Calculated properties

## a-(HfO2)0.876(Al2O3)0.124
r²SCAN results
remark: a learned potential made the glass
DC dielectric constant: 17.4

## a-(HfO2)0.627(SiO2)0.292(Al2O3)0.081
r²SCAN results
remark: a learned potential made the glass
DC dielectric constant: 11.5